DFT results

CoZnAsBr in R3m, #160, (0001) biaxial strain, ε = +2.4%; PET-MAD-S 1.6 (machine-learned potential); E(ε) − E(0) 6.230 meV/atom; mean in-plane stress (negative in compression) 1.970 GPa
MnFe₂Co in Cmmm, #65, (100) biaxial strain, ε = +4.5%; MEAM (force field); E(ε) − E(0) 23.46 meV/atom; mean in-plane stress (negative in compression) 7.073 GPa
Cu2ZnSnS4 in I-4, +1.6% biaxial strain in the (001) plane, other dimensions held; PET-OMat-S (machine-learned potential); E(ε) − E(0) 4.591 meV/atom; mean in-plane stress (negative in compression) 2.172 GPa
calcium chloride in Fm3̄m, #225, (001) biaxial strain, ε = +1%; PBE+D4; E(ε) − E(0) 1.584 meV/atom; mean in-plane stress (negative in compression) 1.001 GPa
Cd₃Ga₂SnO₈ in Cm, #8, (100) biaxial strain, ε = +2%; MACE-MPA-0 (machine-learned potential); E(ε) − E(0) 5.811 meV/atom; mean in-plane stress (negative in compression) 3.358 GPa
WMo2S6 in Cm, -0.75% uniaxial strain along [010]; GFN1-xTB (tight binding) (remark: doubtful: it relaxed to a cell whose proportions differ from the given one's by over 8%); E(ε) − E(0) 0.477 meV/atom; uniaxial normal stress (compression negative) -1.210 GPa
ZrTi₂N₃ in Immm, #71, (001) biaxial strain, ε = +1%; PET-OMAD-S (machine-learned potential); E(ε) − E(0) 3.022 meV/atom; mean in-plane stress (negative in compression) 4.643 GPa
MgZnO₂ in R3̄m, #166, +1.5% uniaxial strain parallel to [112̄0]; rigid-ion Morse (force field); E(ε) − E(0) 1.705 meV/atom; uniaxial normal stress (compression negative) 3.876 GPa